First-principles data

NiWO4 (nickel tungstate) in C2/m | PBEsol+DMFT | largest long-lived d-shell local moment in the paramagnetic state: 1.850 μ_B | highest instantaneous on-site magnetic moment of the d electrons: 1.899 μ_B
corundum-type Ti2O3 in R-3c | PBEsol+DMFT | largest long-lived d-shell local moment in the paramagnetic state: 0.159 μ_B | highest instantaneous on-site magnetic moment of the d electrons: 1.329 μ_B | m*/m_band: 1.359
TiNb2Co4Ag in C2/m | PBEsol+DMFT | largest long-lived d-shell local moment in the paramagnetic state: 0.542 μ_B | highest instantaneous on-site magnetic moment of the d electrons: 1.749 μ_B | m*/m_band: 1.641
VSn4S5Se5 in P3m1 | PBEsol+DMFT | largest long-lived d-shell local moment in the paramagnetic state: 1.443 μ_B | highest instantaneous on-site magnetic moment of the d electrons: 2.135 μ_B
RhCo2 in P4/nmm | PBEsol+DMFT | largest long-lived d-shell local moment in the paramagnetic state: 0.897 μ_B | highest instantaneous on-site magnetic moment of the d electrons: 1.656 μ_B | m*/m_band: 2.285
Fe2IrAl3 (110) surface in P4/mmm, 4.1 Å film | PBEsol+DMFT | largest long-lived d-shell local moment in the paramagnetic state: 1.759 μ_B | highest instantaneous on-site magnetic moment of the d electrons: 2.275 μ_B | m*/m_band: 3.888
Co2P2O7 in C2/m, (110) surface, 5.0 Å film | PBEsol+DMFT | largest long-lived d-shell local moment in the paramagnetic state: 2.924 μ_B | highest instantaneous on-site magnetic moment of the d electrons: 2.938 μ_B
Ti4FeZn in P4/mmm, (110) surface, 6.2 Å film | PBEsol+DMFT | largest long-lived d-shell local moment in the paramagnetic state: 0.728 μ_B | highest instantaneous on-site magnetic moment of the d electrons: 1.841 μ_B | m*/m_band: 1.466
RuCo3Cu (11-20) surface in R3m, 3.8 Å film | PBEsol+DMFT | largest long-lived d-shell local moment in the paramagnetic state: 1.375 μ_B | highest instantaneous on-site magnetic moment of the d electrons: 1.790 μ_B | m*/m_band: 3.022
HfTiTa2Se8 in P-1 | PBEsol+DMFT | largest long-lived d-shell local moment in the paramagnetic state: 0.177 μ_B | highest instantaneous on-site magnetic moment of the d electrons: 1.517 μ_B | m*/m_band: 1.068
CrPdP in P-62m, (10-10) surface, 10.9 Å film | PBEsol+DMFT | largest long-lived d-shell local moment in the paramagnetic state: 3.994 μ_B | highest instantaneous on-site magnetic moment of the d electrons: 4.134 μ_B
Ba3ScFe2O9 in P-3m1, neutral Ba vacancy (site 1 of 2), 30-atom cell | PBEsol+DMFT | largest long-lived d-shell local moment in the paramagnetic state: 2.995 μ_B | highest instantaneous on-site magnetic moment of the d electrons: 3.248 μ_B
Y2Ni3ZnGa4 in P-4m2, neutral zinc-on-nickel antisite (4-fold site), 30-atom cell | PBEsol+DMFT | largest long-lived d-shell local moment in the paramagnetic state: 0.083 μ_B | highest instantaneous on-site magnetic moment of the d electrons: 0.992 μ_B
LiLa2FeO6 in R-3, potassium-for-lanthanum substitution, 1 in 8 | PBEsol+DMFT (remark: not the ground state) | largest long-lived d-shell local moment in the paramagnetic state: 2.711 μ_B | highest instantaneous on-site magnetic moment of the d electrons: 3.012 μ_B
Sc2Rh3Ga in P-3m1 | PBEsol+DMFT | largest long-lived d-shell local moment in the paramagnetic state: 0.036 μ_B | highest instantaneous on-site magnetic moment of the d electrons: 1.181 μ_B | m*/m_band: 1.040
HfRuCo2B in P2/m, carbon-for-boron substitution, 1 in 6 | PBEsol+DMFT | largest long-lived d-shell local moment in the paramagnetic state: 0.287 μ_B | highest instantaneous on-site magnetic moment of the d electrons: 1.471 μ_B
V5S8 (pentavanadium octasulfide) in C2/m, copper-for-vanadium substitution (site 1 of 3), 1 in 10 | PBEsol+DMFT | largest long-lived d-shell local moment in the paramagnetic state: 1.808 μ_B | highest instantaneous on-site magnetic moment of the d electrons: 2.319 μ_B
Mo3VS3Se5 in P3m1, iron-for-molybdenum substitution (site 1 of 3), 1 in 9 | PBEsol+DMFT | largest long-lived d-shell local moment in the paramagnetic state: 0.801 μ_B | highest instantaneous on-site magnetic moment of the d electrons: 1.893 μ_B
Ti2GaC MAX phase, bromine-for-carbon substitution, 1 in 8 | PBEsol+DMFT | largest long-lived d-shell local moment in the paramagnetic state: 0.144 μ_B | highest instantaneous on-site magnetic moment of the d electrons: 1.606 μ_B
MoMn2B4 in Immm | PBEsol+DMFT | largest long-lived d-shell local moment in the paramagnetic state: 1.476 μ_B | highest instantaneous on-site magnetic moment of the d electrons: 2.338 μ_B
FeCoSb4 in P2/m | PBEsol+DMFT | largest long-lived d-shell local moment in the paramagnetic state: 0.574 μ_B | highest instantaneous on-site magnetic moment of the d electrons: 1.723 μ_B
Ba2Co5Ge4 in C2/m | PBEsol+DMFT | largest long-lived d-shell local moment in the paramagnetic state: 0.656 μ_B | highest instantaneous on-site magnetic moment of the d electrons: 1.521 μ_B | m*/m_band: 1.635
NiCu (10-10) surface in P63/mmc, 8.6 Å film | PBEsol+DMFT | largest long-lived d-shell local moment in the paramagnetic state: 0.577 μ_B | highest instantaneous on-site magnetic moment of the d electrons: 1.016 μ_B | m*/m_band: 2.369
ZrNbAl4 in F-43m | PBEsol+DMFT | largest long-lived d-shell local moment in the paramagnetic state: 0.049 μ_B | highest instantaneous on-site magnetic moment of the d electrons: 1.746 μ_B